DFT results

* C14H17BrN2 (P21, #4): r2SCAN+SOC spin splitting of the valence band 0.00 meV, spin-splitting energy ΔE (CB) 0.00 meV
* C13H14BrNO (P-1, #2): r2SCAN+SOC spin splitting of the valence band 0.00 meV, k-linear spin-splitting coefficient of the valence band 0.00 eV Å, spin-splitting energy ΔE (CB) 0.00 meV, conduction-band spin-splitting coefficient α 0.00 eV Å
* C9H11FN2O3 (P-1): r2SCAN+SOC spin splitting of the valence band 0.00 meV, k-linear spin-splitting coefficient of the valence band 0.00 eV Å, spin-splitting energy ΔE (CB) 0.00 meV, conduction-band spin-splitting coefficient α 0.00 eV Å
* In3SnBr5 (P212121): r2SCAN+SOC spin splitting of the valence band 23 meV, k-linear spin-splitting coefficient of the valence band 0.20 eV Å, spin-splitting energy ΔE (CB) 72 meV